Simulation summary

| compound | space group | theory | remark | result |
|---|---|---|---|---|
| BaGdMoO4 | Cmcm, no. 63 | r2SCAN+U | - | energy above competing phases 28 meV/atom |
| LiPtCrO4 | Imma | r²SCAN | - | formation energy -1.69 eV/atom |
| USbS | I4/mmm | r2SCAN+rVV10 | the magnetic order is undecided | net magnetic moment 0.94 μB/atom |
| YbPdIn2 | Cmcm, no. 63 | r²SCAN | - | formation energy -0.73 eV/atom |